Q: What does hybrid DFT (HSE06) give for orthorhombic V5W3Pd4 in Imm2, #44?
A: The calculated band-gap energy is 0.0 eV.

Task: estimate the N12 result for cubic CaSiO3 perovskite in Pm-3m.
Answer: electron band mass 0.42 mₑ

Task: estimate the HSE12 result for monoclinic Ba2SiSSe3 in P21/m, #11.
Answer: calculated band-gap energy 3.6 eV

Q: What does hybrid DFT (HSE06) give for monoclinic In2Al4PSb5 in Cm, #8?
A: The E_form is -0.3 eV/atom.

Task: estimate the DFT (r2SCAN) result for orthorhombic TaCr2InB4 in Pmmm, #47.
Answer: density of states within about 0.2 eV of the Fermi energy 0.450 states/eV per atom

Q: What does DFT-PBEsol give for orthorhombic AgCuAuSn in Pmmm, #47?
A: The E_form is 0.0 eV/atom.

Task: estimate the rev-vdW-DF2 result for monoclinic GdInCl6 in C2/c, #15.
Answer: highest spin magnetic moment among all atomic sites 6.768 μ_B

Q: What does vdW-DF-cx give for rhombohedral RbCl3 in R-3m, #166?
A: The E_form is -1.3 eV/atom.